Computed values

## Ag2ClF2 (space group Fddd)
DFT-PBEsol results
electronic density of states near the Fermi level (within about 0.2 eV): 0.607 states/eV per atom

## AlHf3N2 (space group P6_3/mmc), neutral antisite hafnium on the aluminum sublattice, 48-atom supercell
hybrid DFT (HSE06) results
electronic density of states near the Fermi level (within about 0.4 eV): 0.226 states/eV per atom

## Mo6Ta5Zr(001) (space group Immm), 6.8 Å thick film
HSE03 results
calculated VBM–CBM gap: 0.00 eV

## Co2Ni3 (space group I4/mmm), (110) surface, 3.4 Å film
hybrid DFT (HSE06) results
calculated VBM–CBM gap: 0.00 eV

## Sb2SnTe4 (space group R-3m), gallium-for-tin substitution, with 14.3% gallium
r²SCAN+rVV10 results
unit-cell parameter a: 4.320 angstrom
lattice constant c: 41.83 angstrom
⟨d_NN⟩ (dopant site, 6-fold coordination): 3.056 angstrom
volume change per atom: -1.258 %

## SrPdIn (space group P31m)
DFT-PBEsol results
electronic density of states near the Fermi level (within about 0.4 eV): 0.557 states/eV per atom

## Al2Ir2La(100) (space group P4/nmm), 8.5 Å thick film
DFT (r2SCAN) results
WF: 3.97 eV

## Bi2O5Si (space group Cmc2_1)
DFT (r2SCAN) results
average volume per atom: 14.0 Å^3/atom

## CaInLaSn (space group F-43m), neutral antisite tin on the calcium sublattice, 32-atom supercell
r²SCAN+SOC results
electronic density of states near the Fermi level (within about 0.4 eV): 0.591 states/eV per atom

## FeSi(110) (space group Pm-3m), 5.8 Å thick film
rMS-RPBEl results
electronic density of states near the Fermi level (within about 0.2 eV): 0.601 states/eV per atom

## Co2Hf2Zn (space group Immm)
DFT-PBEsol results
formation energy: -0.39 eV atom⁻¹

## A15 W, calcium substitutional (12-fold site), 1 of 32 replaced
DFT (r2SCAN) results
energy of substitution: 5.04 eV

## C2Ge5Si6Sn (space group P1)
DFT (r2SCAN) results
electronic density of states near the Fermi level (within about 0.4 eV): 0.084 states/eV per atom

## Hf3Ru4Fe (space group P4/mmm), neutral Hf vacancy (8-fold site), 32-atom cell, from the pure elements
DFT-PBEsol results
formation energy: 5.12 eV

## Se4VY (space group I4_1/a)
TM results
calculated VBM–CBM gap: 0.27 eV

## AlNbRu2 (space group Fm-3m), calcium-for-niobium substitution, 1 of 8 replaced
DFT-PBEsol results
energy of substitution: 2.88 eV